DFT results

We ran PBE0-D3(BJ) on the gas-phase reaction RhBr2 → RhBr + Br and found that its Rh-Br distance to the leaving ligand in the reactant is 2.334 Å, its total Wiberg-Mayer bond order to the leaving ligand is 0.89, its relaxed force constant of the bond that breaks is 207 N/m, its Bader charge on the leaving ligand in the reactant is -0.39 e and its electronic dissociation energy to unrelaxed fragments is 277 kJ/mol.